Simulation summary

Task: estimate the ωB97X-D3(BJ) result for gaseous As2 (name: diarsenic).
Answer: As-As distance 2.063 Å